Simulation summary

Bi2CdSnO6 (Pc) was studied in r²SCAN, where its net magnetic moment equals 0.00 μB/atom.
ZnHfZrN3 (R3m) was studied in r²SCAN (remark: the magnetic order is undecided), where its net magnetic moment equals 0.14 μB/atom.
Within r²SCAN, NaScCr2O8 (C2/m) is found to have a net magnetic moment of 0.00 μB/atom.
Within r²SCAN, Sn3Sb5 (R-3m) is found to have a net magnetic moment of 0.00 μB/atom.
Within r²SCAN+rVV10, Ba7PbCl16 (Pmmm) is found to have a net magnetic moment of 0.00 μB/atom.
WMoSe2S2 (P-6m2) was studied in HSE06+D3, where its net magnetic moment equals 0.00 μB/atom.
C2H4O2N2 (P-1) was studied in r²SCAN+D4, where its net magnetic moment equals 0.00 μB/atom.
ScVB4 (Pmmm) was studied in r²SCAN, where its net magnetic moment equals 0.00 μB/atom.
MoReO6 (P4mm) was studied in PBEsol, where its net magnetic moment equals 0.00 μB/atom.
Within r²SCAN, VWP2 (P-3m1) is found to have a net magnetic moment of 0.00 μB/atom.
KGeTaO5 (C2/c) was studied in r²SCAN, where its net magnetic moment equals 0.00 μB/atom.
ThSi2 (P6/mmm) was studied in r²SCAN, where its net magnetic moment equals 0.00 μB/atom.
Within r²SCAN+rVV10, Y3GeC (Pm-3m) is found to have a net magnetic moment of 0.00 μB/atom.
Within r²SCAN, Na3HO (R3c) is found to have a net magnetic moment of 0.00 μB/atom.
Pb2Ta3S6 (R3m) was studied in LDA, where its net magnetic moment equals 0.00 μB/atom.
Th2SnTe (Fm-3m) was studied in r²SCAN+rVV10, where its net magnetic moment equals 0.34 μB/atom.
Within HSE06, TlAsF4 (P2_1/m) is found to have a net magnetic moment of 0.00 μB/atom.
laitakarite (Bi4Se3) was studied in vdW-DF-cx, where its net magnetic moment equals 0.00 μB/atom.
La2LuAl (P4/mmm) was studied in r²SCAN, where its net magnetic moment equals 0.00 μB/atom.
Be(CN)2 (P4_2nm) was studied in optB86b-vdW, where its net magnetic moment equals 0.00 μB/atom.
Within r²SCAN, Dy2Cu2As (P63/mmc) (remark: 4f moments left out) is found to have a net magnetic moment of 0.00 μB/atom.
fluorite-type AuIn2 was studied in r²SCAN, where its net magnetic moment equals 0.00 μB/atom.
Ca6La6O3(BO3)7F3 (P-6) was studied in r²SCAN, where its net magnetic moment equals 0.00 μB/atom.
Within optB86b-vdW, AuGeAs (Cc) is found to have a net magnetic moment of 0.00 μB/atom.